formula & space group & system & functional & remark & result \\
\hline
H2O adsorbed on Mo(321) precovered with 6.3 I per nm² & - & 1.11 nm² cell & rev-vdW-DF2 & this method missed its lab check on clean surfaces & adsorption energy (negative if bound) -0.61 eV; change in adsorption energy from the clean surface (positive if weaker) 0.25 eV \\
ordered Mg₀.₁₂₅Zn₀.₈₇₅Se & F4̄3m, #216 & B_Mg, an ordered alloy & DD-RSH-CAM & a charge may not be stable; this method missed its lab check & transition level above valence band (+1/-1) 3.17 eV; transition level below conduction band (+1/-1) 0.03 eV \\
first transition state in the aqueous cleavage of the Sn-O bond of Sn(CH3)(OH)2-OSn(OH)2CH3 (a cluster model of a tin-oxo resist) by HO2⁻ (keeping its O-O bond) & - & 3 further explicit waters, etchant at 1 mol/L, a path on which the metal first binds the new group; at this point: Sn-O forms and 2 H transfers & B3LYP-D4/C-PCM & - & Sn-O distance (bond to the leaving group) 2.156 Å; magnitude of the imaginary frequency 825 cm-1; Sn-O distance (forming bond) 2.410 Å; angle between the forming bond and the bond to the leaving group 84 degrees \\
Si & - & As_Si-As_Si associate, net spin 0 μB at charge +2 and 1 μB at charge +1 & hybrid DFT (HSE06) & the pair isn't bound at some charges; from an extrapolated curve; such barriers missed their lab check, and real ones can be far lower & classical capture barrier from the configuration-coordinate curves (electron capture at charge +2) 0.54 eV \\
dissociative ionization of gaseous Ni(CO)(PF₃) to Ni(PF₃)⁺ + CO + 2e⁻ by electron impact & - & - & CCSD(T)//ωB97X-D3(BJ) & not checked against measurements; a large triples correction & thermochemical threshold energy at 0 K 9.47 eV \\
amorphous InZnO_x (In/Zn = 1/3) & - & Zn atom (with a share of the trapped electrons; neighbours O at 1.97, 2.09 and 2.12 Å; nearest metal In at 2.55 Å; 4.7 Å from the defect) at interstitial H (charge -1; as a hydroxyl; nearest metals In at 2.6 Å, Zn at 2.7 Å, In at 2.7 Å, Zn at 2.9 Å and Zn at 2.9 Å) & HSE06 ΔSCF on r²SCAN geometries & not checked against measurements; a learned potential made the glass; it may ionize in a larger cell; metals trap two of the electrons, and in HSE06 such forms are almost never as stable as charge +1; includes a lasting rearrangement of the glass; without the cell's charged background, about 0.2 eV higher per unit of positive charge & core-level Zn 2p binding-energy shift (relative to its element's mean in the defect-free film) 0.25 eV \\
ZB GaN containing 4.17% iron (cation basis) & - & stress-free, one quasi-random Ga46Fe2N48 cell & r²SCAN+rVV10 & not checked against measurements & energy relative to the wurtzite phase 13.4 meV per formula unit \\
HfO₂ & Pca2₁, #29 & N_O-Hᵢ associate, charge +2, at a 3-fold site of O, C1 symmetry, local vibrational mode: the 2nd highest of 4, a bend or wag of H across its bond to N & DFT (r2SCAN) & - & share of the mode's kinetic energy (on the defect's H) 0.91; share of the mode's kinetic energy (on the defect's N) 0.04; share of the mode's kinetic energy (on an O 1.50 Å from the defect's N) 0.04 \\